First-principles data

With vdW-DF-cx, we obtain for Rb2PtSe2 (space group Immm) a mass density of 6.08 g/cm³ and a signed distance to the hull of all other phases (positive above) of -84 meV/atom.
Calculations on H4 Sc1 Y1 (space group P4/mmm) with DFT (PBE) yield a mass density of 3.67 g/cm³, a signed distance to the hull of all other phases (positive above) of 18 meV/atom, an energy of cohesion of 3.57 eV atom⁻¹ and a density of states at the Fermi energy of 0.24 per eV per atom.
When Cr1 Se1 (hexagonal, P63/mmc) is measured, the density is 6.1 g/cm³ (298 K). Calculations on Cr1 Se1 (space group P4/nmm) with DFT-LDA yield a mass density of 6.20 g/cm³ and a density of states at the Fermi energy of 0.84 per eV per atom.
With r2SCAN+rVV10, we obtain for Cs1 S3 Ta1 (space group Cmc21) a mass density of 4.89 g/cm³, a signed distance to the hull of all other phases (positive above) of -47 meV/atom and an energy of cohesion of 5.04 eV atom⁻¹.
Calculations on Li2FeSiO4 (space group Pmn21) with DFT (PBE) yield a mass density of 3.18 g/cm³, a signed distance to the hull of all other phases (positive above) of 61 meV/atom and an energy of cohesion of 5.26 eV atom⁻¹.
Calculations on hexagonal Cs2NaFeF6 (space group R-3m) with r2SCAN+U yield a mass density of 4.43 g/cm³ and a signed distance to the hull of all other phases (positive above) of -36 meV/atom.
Calculations on SOCl3 (space group P1) with r2SCAN meta-GGA yield a mass density of 1.80 g/cm³, a signed distance to the hull of all other phases (positive above) of 32 meV/atom and an energy of cohesion of 2.45 eV atom⁻¹.
With DFT (PBE), we obtain for Hf2 Rh1 Ru3 Si2 (space group Pn-3m) a mass density of 11.39 g/cm³, a signed distance to the hull of all other phases (positive above) of 60 meV/atom, an energy of cohesion of 6.73 eV atom⁻¹ and a density of states at the Fermi energy of 0.55 per eV per atom.